First-principles data

ZrHfO4 [P21], Pb on the Hf site, ordered alloy by DFT-HSE06 (remark: a further charge may be stable) => maximum stable charge state 0.00 e, lowest stable charge state -2 e
InAl3As4 [P-43m], interstitial Zn, an ordered alloy by DD-RSH-CAM (remark: a further charge may be stable; a lower state may be missing; this method missed its lab check) => maximum stable charge state 2 e, lowest stable charge state 0.00 e
trigonal Te, Ag in an interstitial position by DFT-HSE06 (remark: a lower state may be missing; this method missed its lab check) => maximum stable charge state 1 e, lowest stable charge state 0.00 e
zeta-Nb2O5, B on the Nb site by r2SCAN with HSE06 band edges (remark: a further charge may be stable) => maximum stable charge state 3 e, lowest stable charge state -2 e
rock salt PbSe [Fm-3m], I on the Se site by DFT-HSE06 (remark: a further charge may be stable; this method missed its lab check) => maximum stable charge state 1 e, lowest stable charge state 0.00 e
stibnite (Sb2S3), C on the Sb site, 4c site, 5-fold coordinated by sulfur, average site–S distance 2.70 Å by DD-RSH-CAM (remark: this method missed its lab check) => maximum stable charge state 1 e, lowest stable charge state -1 e
Zn4SeS3 [P-43m], Cr on the Zn site, ordered alloy by r2SCAN with HSE06 band edges (remark: a charge may not be stable; this method missed its lab check) => maximum stable charge state 2 e
MgZnSe2 [P-4m2], interstitial Cu, an ordered alloy by DD-RSH-CAM (remark: a lower state may be missing; a charge may not be stable; a further charge may be stable; this method missed its lab check) => maximum stable charge state 2 e, lowest stable charge state -1 e
InAl3P4 [P-43m], interstitial Pt, an ordered alloy by DD-RSH-CAM (remark: a lower state may be missing; a charge may not be stable; this method missed its lab check) => maximum stable charge state 2 e
zinc-blende ZnSe [F-43m], Ir on Zn's site by DFT-HSE06 (remark: a charge may not be stable) => maximum stable charge state 2 e
alpha-GeSe [Pnma], Nb on Ge's site by r2SCAN+rVV10 with HSE06 band edges (remark: a charge may not be stable) => maximum stable charge state 2 e, lowest stable charge state -2 e
ZnTe, As in an interstitial position by r2SCAN+rVV10 with HSE06 band edges (remark: a lower state may be missing) => maximum stable charge state 1 e, lowest stable charge state -1 e
Al7InN8 [Cm], B on the N site, ordered compound, not a random alloy, Wyckoff site 2a, 4 × Al at d_avg = 1.94 Å by DFT-HSE06 (remark: a charge may not be stable) => maximum stable charge state 6 e
AlGaSb2 [P-4m2], O on the Sb site, ordered alloy by DD-RSH-CAM (remark: this method missed its lab check) => maximum stable charge state 1 e, lowest stable charge state -1 e
Al7BN8 [Cm], Ce on the B site, ordered alloy by DFT-HSE06 (remark: not checked against measurements) => maximum stable charge state 1 e
ferroelectric TaLiO3 [R3c], Ag on the Ta site by DD-RSH-CAM (remark: a further charge may be stable; the carriers may be the host's own; a charge may not be stable) => maximum stable charge state 4 e
rutile MgF2 [P42/mnm], vanadium on the Mg site by DD-RSH-CAM (remark: the carriers may be the host's own; a charge may not be stable; this method missed its lab check) => maximum stable charge state 3 e